Calculated properties

CaI$_4$Li$_2$ (C2/m, no. 12) by r2SCAN → total magnetic moment per atom 0.00 μB/atom